Computed values

compound & space group & case & theory & remark & result & observed \\
\hline
BaBi2 & C2/m & - & r2SCAN & - & energy relative to the P21/m structure 79.69 meV/atom & - \\
In4 N2 P1 Sb1 & No. 160 & - & r2SCAN+rVV10 & - & density of states within about 0.2 eV of the Fermi level 0.190 states/eV per atom & - \\
Co1 Mn1 P1 & No. 189 & on the lattice of MnRhP & HSE06 & - & net moment 1.89 μB/atom & unstrained Co1 Mn1 P1 (Pnma): saturation moment per atom = 1 μB (approximate) \\
Ba2 Nb1 O6 Ti1 & No. 123 & - & WC & doubtful: it includes the strain energy of another functional's geometry & energy of formation -3.09 eV/atom & - \\